Simulation summary

When a neutral Zn interstitial in spinel CdIn2O4 [Fd-3m] (28-atom cell, from the pure elements) is calculated with DFT-LDA (remark: doubtful: it includes the strain energy of another functional's geometry), the E_form is 1.72 eV.
We ran GGA-PBEsol on the (100) surface of W5Mo7 [C2/m] (6.7 Å film) and found that its WF is 4.88 eV.